Simulation summary

At the DFT (r2SCAN) level, the Ar–vacancy complex in Cu [Fm3̄m] (Ar next to 12 Cu) shows an energy quantum of the softest of the three localised argon vibrations with the host held fixed of 20 meV, a second-lowest of the three local vibrational mode energies of Ar (host atoms fixed) of 20 meV and a highest Ar vibrational frequency ħω in the rigid-lattice approximation of 20 meV. According to DFT (r2SCAN), Ar trapped at a vacancy of Sc in Al3Sc [Pm-3m] (Ar next to 12 Al) has an energy quantum of the softest of the three localised argon vibrations with the host held fixed of 26 meV, a second-lowest of the three local vibrational mode energies of Ar (host atoms fixed) of 26 meV and a highest Ar vibrational frequency ħω in the rigid-lattice approximation of 26 meV.